- Sc2Ta4Al3C3 (space group C2/c, #15): r²SCAN mean Bader basin volume (Sc) 11.1 Å³, mean Bader basin volume (Ta) 15.5 Å³, mean Bader basin volume (Al) 20.2 Å³, mean Bader basin volume (C) 12.4 Å³
- Ba2AuPaS5 (space group Cmc21, #36): r2SCAN+rVV10 nearest neighbours (Au–S) 2.41 Å, nearest neighbours (Pa–S) 2.57 Å, nearest neighbours (Ba–S) 3.02 Å
- C15H16F3NO4 (space group P-1): r2SCAN+rVV10 shifted to the HSE06 gap onset of direct absorption at 1 per μm 3.49 eV, theoretical onset above band gap 0.06 eV, onset of direct absorption at 10 per μm 3.71 eV, direct absorption at 589 nm 0.00 per μm, efficiency of an ideal solar cell 0.5 μm thick by direct absorption 1.3 %
- La8C3N (space group P63mc, #186): r²SCAN nearest neighbours (La–N) 2.55 Å, nearest neighbours (La–C) 2.58 Å
- NdCuSi (space group P63/mmc, #194): r²SCAN interband ε2 (3 eV) 9.1, interband ε2 (5 eV) 10
- Hf2Zn (space group I4/mcm, #140): r²SCAN states at the Fermi level 0.72 per eV per atom
- Al(HPO4)(H2PO4)·4H2O (space group P21, #4): r2SCAN+rVV10 electron mass within layers 0.50 m_e, electron density of states mass 0.50 m_e, effective density of conduction states at 300 K 8.8e+18 per cm³, distance to the next conduction band 2.32 eV, hole mass 14 m_e, hole mass within layers 9.6 m_e
- Na2CaPuCl8 (space group P2/m): r2SCAN+U nearest neighbours (Pu–Cl) 2.60 Å, nearest neighbours (Ca–Cl) 2.62 Å, nearest neighbours (Na–Cl) 2.68 Å
- Fe2Ir3 (space group R-3m, #166): r²SCAN states at the Fermi level per eV per atom of its element (Fe 3d) 0.72, states at the Fermi level per eV per atom of its element (Ir 5d) 0.87
- Ba2B2O5 (space group P21/c, #14): r²SCAN electron density of states mass 0.53 m_e, effective density of conduction states at 300 K 9.6e+18 per cm³, distance to the next conduction band 0.26 eV, hole mass 9.0 m_e, hole density of states mass 12 m_e, effective density of valence states at 300 K 9.9e+20 per cm³
- CmAt2 (space group R3m): r2SCAN+rVV10 nearest neighbours (Cm–At) 3.25 Å
- C2H8AsNO6 (space group P21/c, #14): r2SCAN+rVV10 mean Bader basin volume (C) 6.7 Å³, mean Bader basin volume (H) 2.8 Å³, mean Bader basin volume (As) 8.0 Å³, mean Bader basin volume (O) 16.9 Å³, mean Bader basin volume (N) 12.4 Å³
- SrP2O6 (space group P21/c): r2SCAN + spin-orbit coupling valence spin splitting 0.00 meV, valence spin splitting coefficient α 0.00 eV Å, conduction spin splitting 0.00 meV, conduction spin splitting coefficient α 0.00 eV Å
- Rb2CdU2Se6 (space group C2/m): r2SCAN+rVV10 field gradient Vzz (Rb) -4.91 ×10²¹ V/m², field gradient's asymmetry (Rb) 0.19, quadrupole coupling size (Rb) 15.9 MHz, highest NQR line (Rb) 7.98 MHz, field gradient Vzz (Cd) -1.84 ×10²¹ V/m², field gradient's asymmetry (Cd) 0.78
- zinc-blende InAs (space group F-43m): GW (G0W0@HSE06) theoretical band gap 0.5 eV [experiment: band gap = 0.36 eV (sphalerite, at Γ)]
- La2Pt6SnSi (space group Pmmn, #59): r²SCAN volume 21 Å³ per atom
- MnNiCu2 (space group I-4m2, #119): r²SCAN reflectance (450 nm) 53 %, reflectance (550 nm) 57 %, reflectance (633 nm) 55 %, reflectance (650 nm) 56 %
- AgSnBi (space group R-3m, #166): HSE06 theoretical band gap 0.0 eV
- K2Nd2IrO7 (space group R-3c, #167): r²SCAN mean electron effective mass 5.20 electron masses
- LiAc2HS3 (space group Immm): r²SCAN electrons per atom (filled shells, Ac 6d) 1.8, electrons per atom (filled shells, Ac 5f) 0.5, band centre from the valence band top (filled shells, Ac 5f) -2.73 eV, electrons per atom (filled shells, H 1s) 1.3, band centre from the valence band top (filled shells, H 1s) -1.87 eV, electrons per atom (filled shells, S 3p) 4.7
- TlPb2NpCl8 (space group P2/m, #10): r2SCAN+U volume 33 Å³ per atom
- KBa2Br5 (space group Immm): r2SCAN+rVV10 hole mass (along a) 6.8 m_e, hole mass (along b) 18 m_e, hole mass (along c) 26 m_e
- C12H16Cl2CuN4O8 (space group P-1, #2): r2SCAN+rVV10 net magnetic moment 0.0 μB per atom
- YFeB14 (space group Imma, #74): r²SCAN elastic constant (C11) 493 GPa, elastic constant (C12) 90.7 GPa, elastic constant (C13) 88.3 GPa, elastic constant (C22) 405 GPa, elastic constant (C23) 86.3 GPa, elastic constant (C33) 515 GPa